## Pt2Cu (space group I4/mmm), (103) surface
GGA-PBE results
γ_surf: 1.48 J m⁻²